HISS run on a-InGaZnO4 (cooled at 270 K/ps) with interstitial H, 168-atom sample no. 1 (remark: a learned potential made the glass; not checked against measurements) finished: energy below the CB edge at which the formation energies of the most stable +1 site and the most stable -1 site cross (hydride only for charge -1) = -0.41 eV, trap depth below E_C of the (+1/-1) level, with the energetically preferred site taken for each charge = -0.27 eV